DFT results

bcc W(110) with one surface W vacancy per cell, 114 Å² surface cell; DFT-r2SCAN (remark: not checked against measurements); fraction of reflected electrons that keep their in-plane wavevector 0.63; fraction of electrons reflected into another band 0.21